{"compound": "tetragonal magnesium rhodium phosphide MgRh₅P", "space_group": "P4/mmm", "system": "lattice parameters set to MgPt₅P values", "method": "r²SCAN", "density of states within about 0.2 eV of the Fermi level [states/eV per atom]": 0.976}
{"compound": "tetragonal intermetallic Sc₂TiIn", "space_group": "P4/mmm", "method": "PET-OMat-S (machine-learned potential)", "volume [Å³/atom]": 21.7}
{"compound": "Rb3TaSeTe3", "space_group": "Cm", "system": "Cm order with 47% unlike pairs", "method": "r²SCAN", "hole mass (harmonic mean over directions) [m_e]": 1.281}
{"compound": "monoclinic intermetallic Co₂Pt₃Ni₃", "space_group": "Cm", "method": "r²SCAN", "density of states within about 0.2 eV of the Fermi level [states/eV per atom]": 0.887, "spin polarisation near the Fermi level [%]": -66.16, "largest spin moment on one atom [μB]": 2.080}
{"compound": "tetragonal intermetallic BaAgAl₃", "space_group": "I4mm", "method": "r²SCAN", "elastic constant C33 [GPa]": 82.83, "elastic constant C44 [GPa]": 46.02, "Poisson's ratio (Hill average)": 0.243, "longitudinal speed of sound in a polycrystal [km/s]": 4.740, "transverse speed of sound in a polycrystal [km/s]": 2.761, "elastic Debye temperature [K]": 318.3}
{"compound": "orthorhombic intermetallic BaCaPb", "space_group": "Pnma", "system": "under biaxial strain of -1.5% in the (100) plane", "method": "DFT-LDA", "calculated smallest direct gap [eV]": 0.261}
{"compound": "trigonal C₆H₁₆ClN", "space_group": "P31c", "system": "pressure: 1 GPa", "method": "rVV10", "remark": "without LO-TO splitting", "highest zone-center phonon [cm-1]": 3059}
{"compound": "cassiterite (stannic oxide)", "method": "rigid-ion Morse (force field)", "energy relative to the Fd-3m structure [meV/atom]": -516.8}
{"compound": "cubic rubidium sodium iron bromide Rb₂NaFeBr₆", "space_group": "Fm3̄m", "method": "M06-SX", "remark": "not the ground state", "magnetic moment [μB/atom]": 0.50}
{"compound": "trigonal dimanganese nitride (Mn₂N)", "space_group": "P3̄1m", "system": "120° magnetic order", "method": "WC", "remark": "doubtful", "energy relative to the parallel start [meV per Mn atom]": -26.05}
{"compound": "tetragonal intermetallic FeCoAl₂", "space_group": "I4/mmm", "method": "PBEsol+DMFT", "calculated band gap [eV]": 0.00}
{"compound": "tetragonal intermetallic YLuIn₂Al₄", "space_group": "P4/mmm", "method": "MACE-MPA-0 (machine-learned potential)", "bulk modulus [GPa]": 64}
{"compound": "monoclinic hafnium tin platinum selenide HfSn₂PtSe₈", "space_group": "P2/m", "method": "vdW-DF2", "remark": "without LO-TO splitting", "highest zone-center phonon [cm-1]": 198}
{"compound": "orthorhombic vanadium monoselenide (VSe)", "space_group": "Cmcm", "system": "uniaxially strained by +3% along [010]", "method": "HSE", "magnetic moment [μB/atom]": 0.00}
{"compound": "triclinic BaSrH₂Br₄", "space_group": "P1", "system": "P1 configuration, 58% heteroatomic pairs", "method": "PET-OMat-S (machine-learned potential)", "formation energy [eV/atom]": -1.73}
{"compound": "orthorhombic In₆AsSb₅", "space_group": "Pmm2", "method": "r²SCAN", "elastic Debye temperature [K]": 206.5}
{"compound": "orthorhombic potassium uranate (K₂UO₄)", "space_group": "Cmmm", "method": "GAM", "static dielectric constant": 9.6}
{"compound": "triclinic MnC₁₈N₅H₁₆O₄", "space_group": "P1̄", "system": "uniaxially strained by +4.5% along [001]", "method": "LDA+U", "remark": "doubtful", "hole mass (harmonic mean over directions) [m_e]": 2.186}
{"compound": "tetragonal InAl₄N₂P₃", "space_group": "I4̄m2", "method": "HSE", "remark": "doubtful: it includes the strain energy of another functional's geometry", "formation energy [eV/atom]": -0.63}
{"compound": "cubic potassium ytterbium bromide KYbBr₃", "space_group": "Pm3̄m", "method": "r²SCAN", "remark": "4f levels left out", "calculated smallest direct gap [eV]": 4.935}
{"compound": "TaNb5C3Te6", "space_group": "Cm", "system": "on the lattice of TaNb5C3Se6", "method": "rev-vdW-DF2", "density of states within about 0.4 eV of the Fermi level [states/eV per atom]": 0.325}
{"compound": "trigonal intermetallic FrKNaBi", "space_group": "P3̄m1", "method": "HSE", "bulk modulus [GPa]": 9}
{"compound": "tetragonal intermetallic Cu₄Rh", "space_group": "I4/m", "method": "SevenNet-l3i5 (machine-learned potential)", "remark": "without LO-TO splitting", "highest zone-center phonon [cm-1]": 224}
{"compound": "monoclinic intermetallic Cu₃Ag₂In", "space_group": "C2", "system": "lattice parameters set to Ag₂Au₃In values", "method": "GGA-PBEsol", "mean distance to the nearest neighbour [Å]": 2.796, "mean distance from the Cu site to its 12 nearest neighbours [Å]": 2.908}
{"compound": "orthorhombic Zr₅NbC₂As₂", "space_group": "Amm2", "method": "PET-OMat-S (machine-learned potential)", "bulk modulus [GPa]": 150}
{"compound": "BaP2O4H4", "space_group": "Ccce", "method": "r²SCAN+D3(BJ)", "hole mass (harmonic mean over directions) [m_e]": 1.512}
{"compound": "trigonal PoPBr", "space_group": "P3m1", "method": "r²SCAN+D3(BJ)", "elastic constant C13 [GPa]": 14.13, "elastic constant C33 [GPa]": 31.54, "elastic constant C44 [GPa]": 24.38, "Poisson's ratio (Hill average)": 0.202, "longitudinal speed of sound in a polycrystal [km/s]": 3.034, "transverse speed of sound in a polycrystal [km/s]": 1.855}
{"compound": "monoclinic zirconium titanium oxide ZrTi₃O₈", "space_group": "Pm", "method": "SG4", "hole mass (harmonic mean over directions) [m_e]": 1.515}
{"compound": "Sc4Ag4Te7Se", "space_group": "R3m", "system": "on the lattice of Sc4In4Te7Se", "method": "r²SCANh", "calculated band gap [eV]": 1.04}
{"compound": "MoPt2", "space_group": "Immm", "system": "+1% biaxial strain in the (010) plane", "method": "HSE", "density of states within about 0.2 eV of the Fermi level [states/eV per atom]": 0.486, "mean Fermi velocity [10⁵ m/s]": 6.355, "energy relative to the unstrained cell [meV/atom]": 3.725, "mean in-plane stress, positive in tension [GPa]": 4.061}
{"compound": "orthorhombic intermetallic Au₄AlGa", "space_group": "Pmc2₁", "method": "HSE", "formation energy [eV/atom]": -0.24}
{"compound": "trigonal magnesium cadmium zinc oxide MgCdZn₄O₆", "space_group": "P3", "system": "under biaxial strain of -3% in the (0001) plane", "method": "HSE", "calculated band gap [eV]": 2.52}